Computed values

PBE0-D3(BJ)//ωB97X-D3(BJ) predicts that the gas-phase dissociative ionization e⁻ + AlH(SMe) → AlH + SMe⁺ + 2 e⁻ (remark: not checked against measurements) has a minimum energy thermochemically required for the reaction at 0 K of 11.63 eV.